Formula; Symmetry; Case; Method; Remark; Result
PbIn5Sb3Te; P1, triclinic; temperature: 300, mass of: Pb, mass: 118.7; Boltzmann equation in r²SCAN+rVV10, with Pb's mass set to 118.7; -; "mean width of the phonons, as a share of their frequency, at 300 K by the Boltzmann equation in r2SCAN, with one element's mass changed 1.78 %; share of the lattice thermal conductivity that is tunnelling between modes at 300 K by the Boltzmann equation in r2SCAN, with one element's mass changed 2.63 %; share of the heat-carrying phonons' scattering that is by four-phonon collisions at 300 K by the Boltzmann equation in r2SCAN, with one element's mass changed 21.4 %; free path beyond which half of the heat is carried at 300 K by the Boltzmann equation in r2SCAN, with one element's mass changed 130.7 nm"
bismuth zinc vanadium oxide (BiZn2VO6); P-1, triclinic; -; a fit to the RPA's screening (on r²SCAN's bands); -; inverse range of the screening 1.36 Å⁻¹
CdAg2SiSe4; I-42m, tetragonal; -; perturbation theory (r²SCAN); -; electronic permittivity, as AMSET was given it 7.2
CuIn5S8; F-43m; bands: hse06, direction: fastest, kelvin: 300, field: 100, length: 50, mass: 0.19, screening: 0.084; ensemble Monte Carlo (on r²SCAN's valleys corrected by HSE06, with an input set by hand); with an input chosen by hand; "maximum drift velocity of electrons 1.54 10⁷ cm/s; field at which electrons reach 90% of their maximum velocity 73 kV/cm; field at the electrons' peak velocity 100 kV/cm; fall of the electrons' velocity between the field of its maximum and twice that field 26 %; drift velocity of electrons at 100 kV/cm 1.54 10⁷ cm/s; mean energy of electrons at 100 kV/cm 0.260 eV"